DFT results

PBEsol ΔSCF on r²SCAN+rVV10 geometries predicts that an Al atom (in Al2Cl5; bonded to 3 Cl, and to 3 Cu of the surface; one of 2 alike) of reacted Al2Cl6 (split into Al2Cl5 (on Cu) and Cl (on Cu)) on bare Cu(111) (coverage 1.14 per nm²) (remark: its lab check passed, but had no case like this; its calibration, in a metal, may not carry over; other products may be lower) has a core-level Al 2p3/2 binding energy (from the Fermi level, calibrated to one measured line) of 73.98 eV.

r2SCAN gives hydrogen interstitial (H_i) in amorphous InGaZnO$_{4}$ (in charge state -1, bonded as H–O(Zn)2(In) with O–Zn 1.94, 1.95 Å and O–In 2.56 Å, next O 1.76 Å from H) (remark: a learned potential made the glass; this method's wavenumbers just missed their lab check) a harmonic O-H stretch wavenumber of 3128 cm-1, a O-H bond length of 0.995 Å and a Bader charge of H of 0.61 e.

DD-RSH-CAM gives $\mathrm{Cl_{i}}$ in ordered inverse spinel Zn$_{2}$SnO$_{4}$ (#91) a distance from the Cl atom to its nearest neighbour, O (charge +3) of 1.54 Å, a distance from the Cl atom to its nearest neighbour, O (charge +1) of 1.64 Å and a distance from the Cl atom to its nearest neighbour, Zn (charge -1) of 2.24 Å.

RPBE ΔSCF on r²SCAN+rVV10 geometries gives an N atom (in C6H18N3Sn; bonded to 2 C and Sn) of reacted Sn(NMe2)4 (split into C6H18N3Sn (on Rh) and C2H6N (on Rh)) on clean Rh(111) surface (surface coverage 1.01 nm⁻²) (remark: not checked against measurements; other products may be lower; the hole is probably overscreened in this small cell; a charge-transfer final state, so the main line may lie higher) a core-level N 1s binding-energy shift (relative to N bonded to 2 C and Sn in gaseous Sn(NMe2)4, after adding the adsorbate-free surface's work function) of -0.39 eV.

HSE06 predicts that a nearest-neighbor $\mathrm{N_{O}}$–$\mathrm{V_{Zn}}$ pair in wurtzite ZnO (lowest formation energy configuration for each q) (remark: not checked against measurements) has a lowest principal value of the elastic dipole (positive if it expands the crystal) (charge -2, Fermi level at the valence band top) of 1.7 eV, a middle principal value of the elastic dipole (positive if it expands the crystal) (charge -2, Fermi level at the valence band top) of 3.8 eV and a highest principal value of the elastic dipole (positive if it expands the crystal) (charge -2, Fermi level at the valence band top) of 4.2 eV.

r²SCAN+rVV10 predicts that one HF molecule in amorphous SiOCN with 11% H (modelled as Si40O40N18C10H14) (remark: not checked against measurements; the glass is a bond-switching model; for the intact gas, which may also react with the glass) has a solution energy at the lowest site (from the free gas, negative if bound, median over 5 cells) of -0.75 eV and a solution energy at the lowest site with zero-point energy (from the free gas, negative if bound, median over 5 cells) of -0.68 eV.

RPBE ΔSCF on r²SCAN+rVV10 geometries predicts that a C atom (bonded to 3 H and C) of intact adsorbed Pt(MeCp)Me3 on clean (001) face of TiSi$_{2}$ in the C54 structure (surface coverage 0.64 nm⁻²) (remark: not checked against measurements; the thin slab distorts; the surface is metastable, as it has a lower form; partly dissociated, with a bond stretched by over 18%; at best metastable, as a reacted form is lower) has a core-level C 1s binding-energy shift (relative to C bonded to 3 H and C in gaseous Pt(MeCp)Me3, after adding the adsorbate-free surface's work function) of -1.93 eV.

scalar-relativistic CCSD(T) gives an isolated system of one neutral titanium atom and one neutral chromium atom (lowest-energy state found, with respect to the isolated atoms) (remark: not checked against measurements) an interaction energy (1.2 Å apart) of 16.71 eV, an interaction energy (1.3 Å apart) of 8.396 eV and an interaction energy (1.8 Å apart) of -0.611 eV.

LAK on r²SCAN geometries gives an O atom (bonded to 1 In, 1 Ga and 2 Zn; 3.65 Å from the defect) at an O vacancy (charge +2; the missing O was bonded to 1 In, 2 Ga and 1 Zn; nearest metals Zn at 2.0 Å, In at 2.1 Å, Ga at 2.2 Å, Ga at 2.3 Å and In at 3.7 Å) in amorphous multicomponent oxide with In, Ga and Zn cations in a mole ratio of 3:1:2 (remark: such values missed their lab check; a learned potential made the glass; includes a lasting rearrangement of the glass) a quadrupole coupling C_Q of ¹⁷O of -3.00 MHz.

LC-ωPBE-D3(BJ)/SMD//B3LYP-D4 with no outer waters predicts that the aqueous conversion of [Zn(C7H6N2)(OH)(H2O)2]⁺ (tetrahedral, singlet, ligand bound by 1 ring N, protonated at ring N) to [Zn(C7H6N2)(OH)(H2O)3]⁺ (trigonal bipyramidal, singlet, ligand bound by 1 ring N, protonated at ring N) (balanced by liquid water; ligand, in any protonation state: benzimidazole) (remark: not checked against measurements) has a standard Gibbs energy change at 25 °C of 10.4 kJ/mol.

optB88-vdW//r²SCAN+rVV10 gives H2 adsorbed on a full inhibitor layer of pivalic acid (bound by tBuCOOH + OH* → C5H9O2* + H2O; 2.8 per nm²) on amorphous SiO2 with 4.1 OH per nm² (1.45 nm² cell) (remark: r2SCAN+rVV10 missed its lab check on layers' densities and losses; one patch of a glass that a learned potential made; the slab has a lower form) a molecular adsorption energy (negative if bound) of -0.18 eV.

HSE06 predicts that $\mathrm{Zr_{i}}$ in beta-Si$_{3}$N$_{4}$ (in the lowest-lying minimum on its diffusion path) (remark: the supercell may bias an open shell's anisotropy; not checked against measurements) has a lowest principal value of the elastic dipole (positive if it expands the crystal) (charge +2, Fermi level at the valence band top) of 3.9 eV, a middle principal value of the elastic dipole (positive if it expands the crystal) (charge +2, Fermi level at the valence band top) of 10.1 eV and a highest principal value of the elastic dipole (positive if it expands the crystal) (charge +2, Fermi level at the valence band top) of 10.1 eV.